Calculated properties

At the hybrid DFT (HSE06) level, the Fe-Ru-Co-Al compound FeRu$_4$CoAl$_6$ in Amm2 (remark: not the ground state) shows a density of states within about 0.4 eV of the Fermi level of 0.209 states/eV per atom, a spin polarisation near the Fermi level of -23.04 % and a largest spin moment on one atom of 3.181 μB.

According to r2SCAN+SOC, Ge$_\text{Au}$ in Ti-Au compound TiAu$_4$ in C2/m (site fraction 1/24) has a density of states within about 0.4 eV of the Fermi level of 0.594 states/eV per atom.